First-principles data

Compound & Space group & System & Functional & Result \\
\hline
HfPtSi$_{2}$ & Pmn2$_{1}$ & +3% (100) biaxial strain & PBE & maximum distance from Si to its first-shell neighbors 3.227 Å; out-of-plane strain normal to (100) -2.855 % \\
ScInSi2O7 & C2 & -2% biaxial strain in the (010) plane & PBEsol & maximum distance from Si to its first-shell neighbors 1.643 Å; out-of-plane strain normal to (010) 2.337 % \\
Si$_{4}$TaW & C2/m & +2.4% (010) biaxial strain & PBE & maximum distance from Si to its first-shell neighbors 2.746 Å; out-of-plane strain normal to (010) -1.961 % \\
TiSi & Cmmm & +1.2% biaxial strain in the (100) plane & PBEsol & maximum distance from Si to its first-shell neighbors 2.833 Å; out-of-plane strain normal to (100) -1.266 % \\
GeSi2O6 & C222 & -0.5% biaxial strain in the (001) plane & PBEsol & maximum distance from Si to its first-shell neighbors 1.620 Å; out-of-plane strain normal to (001) 0.620 % \\
PdSi$_{4}$TiZr$_{2}$ & Pm & [001] axis strained uniaxially by +1.5% & r²SCAN & maximum distance from Si to its first-shell neighbors 3.406 Å; average Poisson strain -0.453 % \\
edgarbaileyite (Hg$_{6}$O$_{7}$Si$_{2}$) & - & [100] axis strained uniaxially by +0.8% & PBE+D3(BJ) & maximum distance from Si to its first-shell neighbors 1.659 Å; average Poisson strain -0.355 % \\
NbSi$_{4}$Ti$_{3}$ & Pmmm & +1.5% (100) biaxial strain & PBE & maximum distance from Si to its first-shell neighbors 2.971 Å; out-of-plane strain normal to (100) -1.322 % \\
PtSi$_{2}$Zr & Pmc2$_{1}$ & [010] axis strained uniaxially by +2% & PBEsol & maximum distance from Si to its first-shell neighbors 3.018 Å; average Poisson strain -0.860 % \\
SnSiO4 & P2 & +0.8% biaxial strain in the (100) plane & PBEsol & maximum distance from Si to its first-shell neighbors 1.662 Å; out-of-plane strain normal to (100) -0.568 % \\
Mg4HfSiO8 & C2/m & at 8 GPa & r²SCAN & maximum distance from Si to its first-shell neighbors 1.862 Å; ΔV/V -4.403 % \\
PtNiGeSi & Pmn21 & -1.5% uniaxial strain along [010] & LDA & maximum distance from Si to its first-shell neighbors 2.480 Å; average Poisson strain 0.641 % \\
MoSi$_{6}$W$_{2}$ & C222 & - & PBEsol & maximum distance from Si to its first-shell neighbors 2.674 Å \\
CoPtSi$_{2}$ & Pmc2$_{1}$ & - & PBEsol & maximum distance from Si to its first-shell neighbors 2.714 Å \\
Ge$_{2}$Pd$_{5}$PtSi & Pm & [100] axis strained uniaxially by +2% & PBE & maximum distance from Si to its first-shell neighbors 2.596 Å; average Poisson strain -0.922 % \\
Ni$_{3}$Pd$_{2}$Pt$_{3}$Si$_{4}$ & Pm & [001] axis strained uniaxially by +1% & PBE & maximum distance from Si to its first-shell neighbors 2.783 Å; average Poisson strain -0.363 % \\
Ge$_{2}$HfN$_{8}$Si$_{3}$ & C2 & -2% (001) biaxial strain & r²SCAN & maximum distance from Si to its first-shell neighbors 1.801 Å; out-of-plane strain normal to (001) 0.977 % \\
SiSn & Cm & +2% (001) biaxial strain & PBEsol & maximum distance from Si to its first-shell neighbors 3.288 Å; out-of-plane strain normal to (001) -2.704 % \\
Sc2GeSiO7 & Cm & -0.8% biaxial strain in the (001) plane & PBEsol & maximum distance from Si to its first-shell neighbors 1.661 Å; out-of-plane strain normal to (001) 0.822 % \\
Ni$_{2}$PdPtSi$_{4}$ & Pm & -3.6% (010) biaxial strain & PBE & maximum distance from Si to its first-shell neighbors 2.658 Å; out-of-plane strain normal to (010) 5.041 % \\
W3GeSi5 & Fmm2 & -1% uniaxial strain along [001] & r²SCAN & maximum distance from Si to its first-shell neighbors 2.665 Å; average Poisson strain 0.176 % \\
IrSi$_{2}$Tb & Immm & [100] axis strained uniaxially by -3% & PBE & maximum distance from Si to its first-shell neighbors 2.659 Å; average Poisson strain 0.924 % \\
α-ZrSi & Pnma & -2.4% biaxial strain in the (001) plane & PBEsol & maximum distance from Si to its first-shell neighbors 2.879 Å; out-of-plane strain normal to (001) 1.254 % \\
GeN$_{8}$Si$_{5}$ & Pm & +1.5% (001) biaxial strain & PBE & maximum distance from Si to its first-shell neighbors 1.784 Å; out-of-plane strain normal to (001) -1.077 % \\
C$_{2}$Ge$_{2}$Si$_{3}$Sn & Cm & [100] axis strained uniaxially by +1% & PBE & maximum distance from Si to its first-shell neighbors 2.079 Å; average Poisson strain -0.170 % \\
GeSiN2O & P21 & +0.75% biaxial strain in the (100) plane & PBE & maximum distance from Si to its first-shell neighbors 1.750 Å; out-of-plane strain normal to (100) -0.419 % \\
NiPtSi$_{2}$ & Pmc2$_{1}$ & -1.5% (100) biaxial strain & PBE & maximum distance from Si to its first-shell neighbors 2.767 Å; out-of-plane strain normal to (100) 1.712 % \\
Ge2Si3 & C2/m & -2% biaxial strain in the (001) plane & r²SCAN & maximum distance from Si to its first-shell neighbors 2.375 Å; out-of-plane strain normal to (001) 1.203 % \\
HfNb$_{3}$Si$_{4}$ & Pmmm & 16 GPa & PBEsol & maximum distance from Si to its first-shell neighbors 2.915 Å; ΔV/V -8.057 % \\
SnGeSi2O8 & C2 & -1.6% uniaxial strain along [100] & r²SCAN & maximum distance from Si to its first-shell neighbors 1.628 Å \\
SnGe2SiO8 & Cmmm & -1.5% uniaxial strain along [100] & PBEsol & maximum distance from Si to its first-shell neighbors 1.875 Å; average Poisson strain 0.198 % \\
SiSe2 & Ibam & -1.5% biaxial strain in the (100) plane & PBE+D3(BJ) & maximum distance from Si to its first-shell neighbors 2.292 Å; out-of-plane strain normal to (100) 0.797 % \\